Simulation summary

formula, symmetry, method, result
Fe13O15, #2, r2SCAN+U, mean Bader charge (Fe) 1.57 e; mean Bader charge (O) -1.36 e
Hf2W2C3, C2/m, DFT-r2SCAN, mean Bader charge (Hf) 1.90 e; mean Bader charge (W) 0.93 e; mean Bader charge (C) -1.89 e
MgCrP2O7, P-1, r2SCAN+U, mean Bader charge (Mg) 1.79 e; mean Bader charge (Cr) 1.54 e; mean Bader charge (P) 3.89 e; mean Bader charge (O) -1.59 e
La5Al2Bi, #140, DFT-r2SCAN, mean Bader charge (La) 0.97 e; mean Bader charge (Al) -1.53 e; mean Bader charge (Bi) -1.77 e
Pt2SnBi, #59, DFT-r2SCAN, mean Bader charge (Pt) -0.81 e; mean Bader charge (Sn) 0.98 e; mean Bader charge (Bi) 0.63 e
Ni2RhPt, #139, DFT-r2SCAN, mean Bader charge (Ni) 0.32 e; mean Bader charge (Rh) -0.09 e; mean Bader charge (Pt) -0.56 e
Tl3BiBr6, #14, r2SCAN+rVV10, mean Bader charge (Tl) 0.70 e; mean Bader charge (Bi) 1.52 e; mean Bader charge (Br) -0.60 e
LaRhPdAs2, #129, DFT-r2SCAN, mean Bader charge (La) 1.63 e; mean Bader charge (Rh) -0.53 e; mean Bader charge (Pd) -0.36 e; mean Bader charge (As) -0.37 e
CoZnIn, #47, DFT-r2SCAN, mean Bader charge (Co) -0.31 e; mean Bader charge (Zn) 0.07 e; mean Bader charge (In) 0.25 e
Ca6Pd2Au, Immm, DFT-r2SCAN, mean Bader charge (Ca) 1.12 e; mean Bader charge (Pd) -2.18 e; mean Bader charge (Au) -2.34 e
MgPt6Zn, #123, DFT-r2SCAN, mean Bader charge (Mg) 1.66 e; mean Bader charge (Pt) -0.41 e; mean Bader charge (Zn) 0.81 e
Ag5Au4Zn, #2, DFT-r2SCAN, mean Bader charge (Ag) 0.14 e; mean Bader charge (Au) -0.31 e; mean Bader charge (Zn) 0.55 e
Ba2SrSc2O6, #139, DFT-r2SCAN, mean Bader charge (Ba) 1.52 e; mean Bader charge (Sr) 1.59 e; mean Bader charge (Sc) 1.99 e; mean Bader charge (O) -1.44 e
Ag2BiSbS4, Imma, DFT-r2SCAN, mean Bader charge (Ag) 0.50 e; mean Bader charge (Bi) 1.33 e; mean Bader charge (Sb) 1.23 e; mean Bader charge (S) -0.89 e
Cu2NiSe2, Ibam, DFT-r2SCAN, mean Bader charge (Cu) 0.45 e; mean Bader charge (Ni) 0.26 e; mean Bader charge (Se) -0.58 e
TmCo4B, #191, DFT-r2SCAN, mean Bader charge (Tm) 1.60 e; mean Bader charge (Co) -0.28 e; mean Bader charge (B) -0.50 e
BaHfIr, #129, DFT-r2SCAN, mean Bader charge (Ba) 1.07 e; mean Bader charge (Hf) 1.46 e; mean Bader charge (Ir) -2.53 e
La2AuGa, #123, DFT-r2SCAN, mean Bader charge (La) 1.35 e; mean Bader charge (Au) -1.42 e; mean Bader charge (Ga) -1.28 e
C16H18ClNO2S, #2, r2SCAN+rVV10, mean Bader charge (C) 0.09 e; mean Bader charge (H) 0.08 e; mean Bader charge (O) -1.29 e; mean Bader charge (N) -1.31 e; mean Bader charge (S) 1.32 e; mean Bader charge (Cl) -0.31 e
Sn5(PO4)6, #148, DFT-r2SCAN, mean Bader charge (Sn) 2.54 e; mean Bader charge (P) 3.91 e; mean Bader charge (O) -1.51 e
LiSrYS3, #12, DFT-r2SCAN, mean Bader charge (Li) 0.90 e; mean Bader charge (Sr) 1.54 e; mean Bader charge (Y) 2.03 e; mean Bader charge (S) -1.49 e
Ba4LaPu3O12, #12, r2SCAN+U, mean Bader charge (Ba) 1.58 e; mean Bader charge (La) 2.09 e; mean Bader charge (Pu) 2.45 e; mean Bader charge (O) -1.31 e
Cu2IrGa, #123, DFT-r2SCAN, mean Bader charge (Cu) 0.12 e; mean Bader charge (Ir) -0.85 e; mean Bader charge (Ga) 0.62 e
KPtAgH6, #149, DFT-r2SCAN, mean Bader charge (K) 0.85 e; mean Bader charge (Pt) 0.15 e; mean Bader charge (Ag) 0.41 e; mean Bader charge (H) -0.24 e